Simulation summary

compound	symmetry	system	functional	remark	result
the reaction CHNH2* → NH2* + CH* on Si-terminated HfSi(210) (axes b < c < a)	-	-	optB88-vdW//rev-vdW-DF2	not checked against measurements	ΔE_rxn (species adsorbed separately) -0.37 eV
Ba5Sn3	I4/mcm	r2SCAN structure	DFT (PBEsol)	-	Fermi velocity averaged over the Fermi surface 3.04 ×10⁵ m/s
vacuum-separated HfO2 (111) slab containing 2 cation layers and constructed from the monoclinic structure (space group P21/c)	-	after adsorption of 4 H2O per 49 Å² on each of the two surfaces	PBEsol on r2SCAN+rVV10 geometries	not checked against measurements; sensitive to the arrangement of H	magnitude of the vacuum potential step across the slab 0.01 eV
antiparallel bilayer of CdI2-type CaCl2 on InSe in AbbA CbA stacking	-	sites labeled bottom to top, uppercase for anions and lowercase for cations, strained to the same lattice parameter	optB86b-vdW	not checked against measurements	out-of-plane potential difference (top minus bottom, in vacuum) 130.0 mV; rigid-layer shear (C) mode frequency 17.5 cm⁻¹; rigid-layer breathing mode frequency 31.6 cm⁻¹
gas-phase reaction SeH(OiPr) → Se + iPrOH	-	-	transition-state theory on ωB97M-V//PBE0-D3(BJ)	not checked against measurements; the products need a change of spin	log10(k∞/s⁻¹) at 200 °C -5.5; log10(k∞/s⁻¹) at 300 °C -2.2; log10(k∞/s⁻¹) at 400 °C 0.1
Al(110) slab, initially bare, with H surface coverage of 6.7 atoms per square nanometre	-	periodic surface cell, 0.90 nm² in area	r2SCAN+rVV10	a rebuilt layer, which a real surface needn't reach	mean Bader charge before modification of surface Al bonded to 1 H of the added atoms -0.03 e; final-state mean Bader charge of surface aluminum bonded to 1 added H 0.51 e; mean Al–Al back-bond length before modification, for back bonds that stay intact, surface Al bonded to 1 of the added H 2.799 Å; final mean length of surviving Al–Al back bonds at surface Al coordinated by 1 added H 2.826 Å
reaction Ru(Me-amd)(CO)* → Ru(CO)* + Me-amd* on Ru(10-15)	-	Me-amd: N,N'-dimethylacetamidinate	harmonic transition-state theory on optB88-vdW//rev-vdW-DF2	the same calculation in rev-vdW-DF2 missed its lab check on barriers	log10 of the rate constant of the forward reaction in s⁻¹ at 200 °C 7.4; log10 of the rate constant of the forward reaction in s⁻¹ at 300 °C 8.4; log10 of the rate constant of the forward reaction in s⁻¹ at 400 °C 9.1; base-10 logarithm of the per-site reverse rate constant in s⁻¹ at 300 °C and unit coverages 5.7
the gas-phase dissociative electron attachment e⁻ + Sb(iPr)Cl2 → Sb(iPr)Cl⁻ + Cl	-	-	PBE0-D3(BJ)//ωB97X-D3(BJ)	not checked against measurements	thermodynamic energy threshold E_thr at 0 K 2.09 eV
a-SiO2 surface at a free OH coverage of 1.4 per nm²	-	recoil ejection of H from the surface, individual trajectory of hydrogen recoiling perpendicularly outward from the very top of the slab, initial kinetic energy 7.391 eV, 1 H–O bond to the surface, 0 K, 1.45 nm² cell	r2SCAN molecular dynamics	a learned potential made the glass	restoring force on the hydrogen atom at t = 1.45 fs 3.31 eV/Å; restoring force on the hydrogen atom at t = 3.06 fs 5.24 eV/Å; restoring force on the hydrogen atom at t = 5.01 fs 4.61 eV/Å; restoring force on the hydrogen atom at t = 8.22 fs 1.54 eV/Å; restoring force on the hydrogen atom at t = 13.77 fs 0.17 eV/Å
H-covered Si(100)-p(2×1) with all dimers doubly occupied (one H per dimer Si)	-	C atom (in C9H24HfN3; bonded to 3 H and N; one of 3 alike) of the adsorbed product of the step Si-H* + Hf(NEtMe)4 → Si-Hf(NEtMe)3* + HNEtMe, at a coverage of 0.85/nm²	PBEsol ΔSCF on r2SCAN+rVV10 geometries	its lab check passed, but had no case like this; the product may have lower forms	C 1s core-electron binding energy (CEBE) from the adsorbate-free substrate's vacuum level on a scale anchored to one measured line 290.29 eV
rock-salt phase of MgO	-	(111) film clamped to the lattice of TiN, space group Fm-3m, pseudocubic axes a ≤ b ≤ c, single domain at 0 K and fixed strain	DFT (PBEsol)	not checked against measurements; functionals give different space groups; r2SCAN+rVV10 misses the rise in permittivity seen in real (Be,Mg)O films	average static permittivity ⟨ε_s⟩ 10.0; static out-of-plane permittivity 10.0; zero-frequency relative permittivity along a 10.0; ε_b(0) 10.0; ε_c(0) 10.0
[SnF6]²⁻(aq)	-	geometry: octahedral, multiplicity: 1	B3LYP-D4/C-PCM with no outer waters	-	bond distance R(Sn–F) 2.007 Å